Computed values

RPBE ΔSCF on r2SCAN+rVV10 geometries predicts that a surface Ir atom (bonded to 9 Ir, and to C and Ni of the adsorbate; 0.2 Å above the adsorbate-free surface's top heavy atom; one of 2 alike) beside the adsorbed product of the step Ni(CO)4 → Ni(CO)3* + CO* on bare Ir(111) slab (coverage = 0.98/nm2) (remark: its lab check passed, but had no case like this; the product may have lower forms) has an Ir 4f7/2 binding energy (referenced to the Fermi level, calibrated to one measured line) of 60.84 eV and an Ir 4f7/2 binding energy shift relative to the substrate peak of 0.03 eV.